Computed values

SrPtB2O6 in R-3, no. 148; r²SCAN; electron band mass 2.60 m₀